formula & space group & case & theory & remark & isotropic hf interaction constant a of ⁶⁹Ga [MHz] & b(⁶⁹Ga) (axial hf term, A∥ = a + 2b) [MHz] \\
\hline
wurtzite GaN & P63mc & interstitial Rh, charge 0, spin 1/2, about C1 symmetry, nucleus: Ga with 4 N at 1.91 to 2.04 Å and 1 Rh at 2.50 Å, 2.5 Å from the atom with the most spin & r2SCAN on HSE06 geometries & the isotropic part lacks core polarization; in a test radical the isotropic part was over 25% off the all-electron value & -40.9 & 3.95 \\